First-principles data

1. NbMoSe₂Te₂, nanosheet: r²SCAN+rVV10 density of states within about 0.2 eV of the Fermi energy 0.428 states/eV per atom